| formula | case | method | remark | result |
|---|---|---|---|---|
| Mo(110) surface with a 1/2 ML (2×1) oxygen overlayer in threefold sites | surface Mo atom (bonded to O, H and 10 Mo; 1.2 Å below the adsorbate-free surface's top heavy atom; one of 2 alike) beside reacted SiH2(NEt2)2 (split into C8H21N2Si (on O) and H (on Mo)), θ = 0.55 nm⁻² | RPBE ΔSCF on r2SCAN+rVV10 geometries | its lab check passed, but had no case like this; other products may be lower | BE(Mo 3d5/2) relative to the Fermi edge with single-line experimental calibration 227.98 eV; Mo 3d5/2 chemical shift referenced to the substrate's own Mo 3d5/2 line 0.08 eV |
| bare wurtzite ZnO(10-10) | Mo atom (bonded to 2 O and 2 Cl, and to O of the surface) of intact adsorbed MoO2Cl2, coverage 0.75 per nm² | PBEsol ΔSCF on r2SCAN+rVV10 geometries | its lab check passed, but had no case like this; partly dissociated, with a bond stretched by over 18%; its calibration, in a metal, may not carry over; at best metastable, as a reacted form is lower; less sure, as electrons probably drifted into a level that the hole pulls down; functionals disagree widely; less sure for a transition metal in a compound | EB(Mo 3d5/2) (adsorbate-free surface E_vac = 0, calibrated to one experimental line) 237.03 eV |